Calculated properties

Zn2GeSiSb4 [I-4] by PBEsol+D3(BJ) (remark: doubtful: it includes the strain energy of another functional's geometry) => enthalpy of formation 0.11 eV atom⁻¹
AlSiS3 [P-31m, no. 162] by r²SCAN => electron effective mass 0.44 m₀